First-principles data

Q: What does r²SCAN give for the vacancy–H complex (V$_\text{O}$–H$_\text{i}$) in monoclinic HfO$_{2}$ in P2$_{1}$/c (O site with 4 Hf ligands, mean bond length 2.20 Å, net spin moment 0 μB when the charge is -1 and 1 μB when it is -2) (remark: this method missed its lab check)?
A: The transition level above valence band (-1/-2) is 4.58 eV and the transition level below conduction band (-1/-2) is 0.01 eV.

Q: What does r²SCAN+rVV10 give for the etch step (*Si)GeCl3 + HF(g) + H2O(g) → *SiH + GeCl3F(g) + H2O(g) (HF breaking the last Ge-Si back bond, with H2O as the proton's relay) on Si(111), with one H on each top Si atom (1.15 nm² cell)?
A: The zero-point correction to the activation barrier (from the adsorbed state) is -0.11 eV, the zero-point correction to the transition-state energy (relative to the separated reactants) is 0.04 eV, the zero-point correction to the co-adsorption energy of both molecules before reaction is 0.15 eV and the zero-point correction to the reaction energy (from the separated reactants to the separated products) is 0.00 eV.

Task: estimate the harmonic transition-state theory on rev-vdW-DF2 result for the reaction of Rh(CH$_{2}$CHCHCH$_{2}$)* with O* forming Rh* and CH$_{2}$CHCH(CH$_{2}$)O* on Rh(100) (remark: this method missed its lab check on barriers; an earlier saddle may be higher).
Answer: log10 of the forward rate constant in s⁻¹ (200 °C, per site at unit coverages) -6.8, log10 of the forward rate constant in s⁻¹ (300 °C, per site at unit coverages) -3.5, log10 of the forward rate constant in s⁻¹ (400 °C, per site at unit coverages) -1.1 and log10 of the backward rate constant in s⁻¹ (300 °C, per site at unit coverages) 4.0

Q: What does r²SCAN+rVV10 give for the reaction O-H* + VOCl3 → O-VOCl2* + HCl (first ligand exchange) on α-Al$_{2}$O$_{3}$(0001), hydroxylated, 15.3 bridging OH groups/nm² (in-plane supercell area 1.37 nm²) (remark: the saddle covers only a later part of the step)?
A: The Bader charge of the reacting V atom at the transition state is 2.11 e and the Bader charge of the reacting Cl atom at the transition state is -0.66 e.

Q: What does LAK on r²SCAN geometries give for an In atom (bonded to 5 O and 1 H; to 6 O without the defect; 2.36 Å from the defect) at an O vacancy holding one H (charge +1; as H on metal; the missing O was bonded to 3 In and 1 Ga; nearest metals In at 2.0 Å, In at 2.4 Å, Ga at 2.5 Å, In at 2.6 Å and In at 2.8 Å) in amorphous In-Ga mixed oxide with a molar In-to-Ga ratio of 3:1 (remark: such values missed their lab check, which had only other elements; a learned potential made the glass; includes a lasting rearrangement of the glass)?
A: The quadrupole coupling C_Q of ¹¹⁵In is 243 MHz.

Task: estimate the HISS + transition-state theory with a kT/h prefactor result for an As dangling bond (back-bonded to two Ga and one Al) near the Al$_{2}$O$_{3}$/As-terminated GaAs(001) interface (1.0 Å into the GaAs from interface 2, the lower As-terminated (001) face of GaAs against Al2O3, total charge +1, reaction: among the atoms of As-H, a step that breaks As-H and forms As-H and As-As) (remark: one path at one site in one model; a more direct path may be much lower; the atom ends bonded to another, not bare; not checked against measurements).
Answer: log10 of the zero-point-corrected reverse rate per second (at 125 °C) -7.0 and log10 of the zero-point-corrected reverse rate per second (at 400 °C) 1.4

Q: What does RPBE//rev-vdW-DF2 give for the reaction CCHCHCHC* → CHCHCHC* + C* on Ru/Si-terminated CsCl-type RuSi(110) precovered with 14.4 Si per nm² (slab cell with a surface area of 0.97 nm²) (remark: the barrier may be too high, as the path starts above the reactants' lowest state; the surface itself rearranges; the layer rearranges into a higher form than its reference, and a lower one may exist)?
A: The energy of the transition state less that on the clean surface, both relative to the gas is -1.18 eV.

Q: What does r²SCAN give for rocksalt-structured Zn$_{0.67}$Mg$_{0.33}$O with substitutional Ce (2.08% of cation sites) and charge-compensating cation vacancies (2.08% of cation sites) (stress-free, Zn$_{30}$Mg$_{16}$CeO$_{48}$ SQS supercell, one configuration) (remark: the same calculation in r2SCAN+rVV10 missed its lab check)?
A: The energy relative to the wurtzite phase is 42.6 meV per formula unit.

Task: estimate the HSE06-D3//r²SCAN+rVV10 result for trisilylamine adsorbed on fluorinated rutile TiO2(110), with 5.2 terminal F and 5.2 bridging F per nm² (coverage 0.87 per nm², reacted: split into Si3NH7F2 (with F2 from the surface, unbound) and H2 (unbound), 2 Si-H bonds opened and 1 H-H bond formed) (remark: not checked against measurements; electrons probably enter the slab's conduction band, so it's sensitive to the cell and method; depends on the slab's thickness; the surface is metastable, as it has a lower form; other products may be lower).
Answer: reactive adsorption energy from the gas (negative if exothermic) -2.69 eV

Q: What does DD-RSH-CAM give for the Si interstitial (Si$_\text{i}$) in tetragonal ordered Mg$_{0.5}$Zn$_{0.5}$Se in P$\bar{4}$m2 (ordered phase of the alloy)?
A: The distance from the Si atom to its nearest neighbour, Se (charge +2) is 2.45 Å, the distance from the Si atom to its nearest neighbour, Se (charge +1) is 2.37 Å, the distance from the Si atom to its nearest neighbour, Zn (charge 0) is 2.30 Å and the distance from the Si atom to its nearest neighbour, Zn (charge -2) is 2.32 Å.

Task: estimate the PBEsol on r²SCAN geometries result for an excess Mg atom in non-crystalline Ru$_{46}$W$_{28}$N$_{26}$ (geometry-optimized from the largest cavities, site average) (remark: the same calculation in r2SCAN missed its lab check; a learned potential made the glass; the glass settled further at some sites; single hops understate the barrier to diffusion).
Answer: barrier of the easiest single hop 1.36 eV and solution energy at the easiest hop's saddle (against bulk Mg) 0.72 eV

Q: What does r²SCAN give for intergranular diffusion of ruthenium along the Σ5(310)[001] symmetrical tilt boundary of bcc molybdenum (remark: this method missed its lab check)?
A: The segregation energy from its most stable site in bulk Mo (negative if bound) is -0.68 eV.

Task: estimate the RPBE on r²SCAN geometries result for Zn diffusion by exchange with a vacancy in orthorhombic MoN in Pnma (on the Mo site, paired with a V_Mo, axes b < c < a) (remark: not checked against measurements; the perfect host can distort, which makes this less sure; a structure wasn't relaxed in its final electronic state; activation energies built on it missed their lab check).
Answer: migration barrier (along [010]) 3.00 eV, upper bound on the migration barrier (within the (100) plane) 3.06 eV, upper bound on the migration barrier (in all three dimensions) 3.40 eV and top of the highest hop in which the guest moves (above the lowest guest-vacancy pair) 0.17 eV

Q: What does PBEsol on rescaled r²SCAN geometries give for one helium atom introduced into the amorphous TaN structure (ensemble average over cells, no zero-point contribution) (remark: not checked against measurements; a learned potential made the glass)?
A: The solution energy at the most stable site (per atom, from He gas) is 0.69 eV.

Q: What does r²SCAN+rVV10 give for the Au(111) surface carrying 27.5 adsorbed fluorine atoms per nm², with no termination before adsorption (0.87 nm² slab cell) (remark: a rebuilt layer, which a real surface needn't reach; from a provisional projection)?
A: The mean ICOHP of the intact back bonds to Au before the modification (surface Au bonded to 1 F of the added atoms) is -0.65 eV and the mean ICOHP of the intact back bonds to Au after the modification (surface Au bonded to 1 F of the added atoms) is -0.75 eV.

Q: What does CCSD(T)//ωB97X-D3(BJ) give for the homogeneous gas reaction in which Al(CH$_{3}$)$_{2}$Cl and BCl$_{3}$ swap ligands to yield Al(CH$_{3}$)Cl$_{2}$ and BCl$_{2}$CH$_{3}$ (remark: not checked against measurements)?
A: The reaction enthalpy at 298 K is -98.4 kJ/mol.

Task: estimate the LAK on r²SCAN geometries result for an O atom (bonded to 2 In and 2 Zn at 1.98 to 2.31 Å) in amorphous In-Zn mixed oxide with a molar In-to-Zn ratio of 1:1 (non-defective cell, melt-quench realization 5) (remark: such values missed their lab check; a learned potential made the glass).
Answer: quadrupole coupling C_Q of ¹⁷O 1.54 MHz

Task: estimate the r²SCAN result for an O atom (bonded to 2 Ga and 1 Zn; 3.51 Å from the defect) at an O vacancy (charge 0; the missing O was bonded to 2 Ga and 1 Zn; nearest metals Ga at 1.5 Å, Zn at 1.8 Å, In at 2.5 Å, Ga at 3.0 Å and Zn at 3.2 Å) in amorphous indium gallium zinc oxide with an atomic ratio of In:Ga:Zn = 2:3:1 (remark: such values missed their lab check; a learned potential made the glass).
Answer: quadrupole coupling C_Q of ¹⁷O 6.08 MHz and field-gradient asymmetry η 0.53

Q: What does r²SCAN give for Sb on Al's site at the Al core of the 90° Shockley partial in AlSb in F-43m (Burgers vector 1/6⟨112⟩, line along ⟨110⟩, glide plane (111), core structure: glide set, with the double-period reconstruction, one defect per 17.5 Å of line) (remark: this method missed its lab check in Si; includes the potential of a charged line, which depends on the cell)?
A: The binding energy to the dislocation (positive if they attract, charge +1) is 1.37 eV and the binding energy to the dislocation (positive if they attract, charge +2) is 1.73 eV.

Q: What does RPBE//rev-vdW-DF2 give for Hf(NH)Br$_{3}$(a) → HfNBr$_{3}$(a) + H(a) on HfN(100)-Hf/N (remark: this method puts whole depositions too far uphill)?
A: The reaction energy (each species adsorbed separately) is 0.24 eV.

Task: estimate the optB86b-vdW on r²SCAN geometries result for substitutional Mo on the Ta site (MoTa) in tetragonal Ta$_{4}$N$_{5}$ in I4/m (remark: not checked against measurements).
Answer: solution energy (against bulk Mo and bulk Ta) 1.73 eV

Q: What does ωB97M-V//ωB97X-D3(BJ) give for the reactant-side complex in the gas-phase protolytic ligand exchange HfCl$_{4}$ + CH$_{3}$CH(CH$_{3}$)OH → Hf(CH$_{3}$CH(CH$_{3}$)O)Cl$_{3}$ + HCl (total electron spin 0) (remark: not checked against measurements)?
A: The enthalpy at 298 K relative to the separated reactants is -93.3 kJ/mol.

Task: estimate the PBE0-D3(BJ)//ωB97X-D3(BJ) result for the vapor-phase protolysis CpRh(CH2=CH2)2 + HBr → Rh(C$_{2}$H$_{4}$)$_{2}$Br + CpH (remark: the same calculation in ωB97M-V missed its lab check on activation energies; the saddle lies below the separated products).
Answer: activation enthalpy at 298 K (from separated reactants, singlet path) 67.9 kJ/mol

Task: estimate the B3LYP-D4/C-PCM result for the third transition state in the aqueous cleavage of the Si-O bond of SiF2-O in the ring SiF2O(SiH2O) (a cluster model of strained SiO2) by H3PO4 (3 further explicit waters, etchant at 1 mol/L, associative path; at this point: Si-O forms and H transfer).
Answer: Si-O distance (bond to the leaving group) 1.786 Å, magnitude of the imaginary frequency 91 cm-1, Si-O distance (forming bond) 2.684 Å and angle between the forming bond and the bond to the leaving group 83 degrees

Q: What does RPBE//rev-vdW-DF2 give for Al(Me-amd)I2 adsorbed on Al/Cu-terminated θ-CuAl2(101) (Me-amd: N,N'-dimethylacetamidinate) (remark: the same calculation in rev-vdW-DF2 missed its lab check)?
A: The adsorption energy (negative if bound) is -0.08 eV and the formation energy (against Al(s), CH4(g), NH3(g), HI(g) and H2(g)) is 2.14 eV.

Task: estimate the r²SCAN+rVV10 result for tetragonal (P42/nmc) Hf0.5Zr0.5O2 with Sc on 9.38% of the cation sites and P on 9.38% of the cation sites (stress-free, one quasi-random Hf13Zr13Sc3P3O64 cell) (remark: the tetragonal cell is distorted, and is tetragonal only on average; the cell is held, and may deform if free).
Answer: effective polar phonon frequency 249 cm-1

Task: estimate the r²SCAN ΔSCF result for the Hf–Mg complex (HfAl–MgAl) in AlN (charge 0, atom: Hf with 5 N at 1.98 to 2.92 Å, part of the defect) (remark: such values missed their lab check, which had only other elements; the frozen core may make Hf's shifts 10 to 20% too large).
Answer: core-level Hf 4f binding-energy shift (relative to Hf on Al's site at charge +1) -0.65 eV, initial-state part of the Hf 4f shift (relative to Hf on Al's site at charge +1) -0.65 eV and final-state (screening) part of the Hf 4f shift (relative to Hf on Al's site at charge +1) 0.00 eV

Task: estimate the PBE0-D3(BJ)/SMD//B3LYP-D4 with no outer waters result for the aqueous conversion of [Bi(C5H7O2)(OH)(H2O)2]⁺ (roughly square pyramidal, singlet, ligand bound by 2 carbonyl O) to [Bi(C5H7O2)(OH)(H2O)]⁺ (seesaw, singlet, ligand bound by 2 carbonyl O) (balanced by liquid water; ligand, in any protonation state: acetylacetonate) (remark: not checked against measurements).
Answer: standard Gibbs energy change at 25 °C -2.1 kJ/mol

Q: What does r²SCAN give for diffusion of In along the Ru(0001)–TiN(111) coincidence boundary, TiN being Ti-terminated (coincidence-site match of 16:13 surface cells, θ = 13.9°, TiN strain 0.3%, 0.3%) (remark: this method missed its lab check; an idealized interface)?
A: The migration barrier of the pair of substitutional In and a vacancy on Ru sites (along [2-1-10]) is 2.46 eV and the migration barrier of the pair of substitutional In and a vacancy on Ru sites (along [01-10]) is 2.46 eV.

Q: What does r²SCAN ΔSCF on HSE06 geometries give for a Si atom (bonded to 3 N at 1.76 to 1.86 Å and 1 Si at 2.48 Å; 1.8 Å from the defect's centre; 4.7 Å into the amorphous Si3N4 from the interface at the metal face (0001) of Al0.25Ga0.75N) at an N vacancy (charge -1; 5.3 Å into the amorphous Si3N4 from the interface at the N face (000-1) of Al0.25Ga0.75N) in a stack of Si$_{3}$N$_{4}$/Al$_{0.25}$Ga$_{0.75}$N stack with interfaces on the polar Al$_{0.25}$Ga$_{0.75}$N faces (remark: atoms' shifts narrowly missed their lab check; one small model of the interface; the frozen core made Si's shifts 12% too large in test molecules)?
A: The core-level Si 2p binding-energy shift (relative to the same atom without the defect) is -2.11 eV.

Q: What does r²SCAN with semicore states give for an In atom (bonded to 6 O at 2.05 to 2.54 Å) in amorphous In-Ga mixed oxide with a molar In-to-Ga ratio of 2:1 (non-defective cell, melt-quench realization 3) (remark: such values missed their lab check, which had only other elements; a learned potential made the glass)?
A: The quadrupole coupling C_Q of ¹¹⁵In is -258 MHz.

Q: What does rev-vdW-DF2 give for atomic C on CO-precovered Ir(111) (7.8 CO/nm²) (slab cell with a surface area of 1.03 nm²)?
A: The shortest bond from adsorbate C to surface Ir is 1.93 Å.